DFT results

We ran HSE06 on cubic ordered Cd₀.₇₅Zn₀.₂₅Se [P4̄3m] and found that its calculated direct gap Eg^dir is 1.66 eV.
We ran r2SCAN, averaged at 300 K, over all directions on monoclinic RbAu(SeO₄)₂ [C2/m] and found that its mean hole effective mass mh* is 5.43 m₀.
We ran r2SCAN on tetragonal Ba₂ZnF₆ (barium zinc fluoride) [I4/mmm] (remark: with most of the surface rearranged) and found that its elongation of the equilibrium morphology is 1, its Wulff shape flatness is 1.041, its Wulff area ratio A_{hkl}/A_total for the dominant form is 91 %, its weighted surface energy of the Wulff shape is 0.46 J/m^2, its formation energy at a particle size of 5 nm is -3.604 eV atom⁻¹ and its equilibrium morphology sphericity is 0.88.
We ran r2SCAN on a dilute Rh dopant in tetragonal V₅SiC₂ [I4/mcm] and found that its dissolution energy of rhodium is 0.86 eV, its solution enthalpy ΔH_sol of Rh at the solid solubility limit is 1.74 eV and its ΔV per Rh atom is 4.0 Å3.
When Au on Hg's site in HgZn3S4 [Pmn21] is calculated with the study of a defect (r2SCAN, against HSE06's band edges, with one trapped carrier's self-interaction removed), the E_f(defect) at EF = (EV + EC)/2 for the most favorable chemical potentials is 0.93 eV.
When interstitial H in orthorhombic Hf₂TaC₃ (hafnium tantalum carbide) [Pnma] is calculated with r2SCAN, the interstitial hydrogen binding energy is -1.39 eV, the excess volume of the cell with one added H atom over the pristine cell is 2.6 Å3 and the ΔM_tot of the cell on adding one H atom is 0.00 μB.
We ran r2SCAN on TiNiSi-type ScRuSi(201) and found that its vacuum work function is 3.81 eV.
We ran r2SCAN on monoclinic Pr₃Si₂S₈Cl(201̄) [C2/c] and found that its surface energy is 0.37 J/m^2.
We ran HSE06 on La2MgNiO6 [R-3] and found that its magnetic moment per atom is 0.00 μB/atom.
We ran HSE06 on LiNiNbO4 [P4322] and found that its magnetic moment per atom is 0.00 μB/atom.
We ran r2SCAN on Ra4SrHf5O15 [R-3m] and found that its calculated energy gap is 4.23 eV.
When monoclinic K₄As₂Se₅ [P2₁/c] is calculated with HSE06, the calculated direct gap Eg^dir is 2.09 eV and the calculated band gap including spin-orbit coupling is 2.04 eV.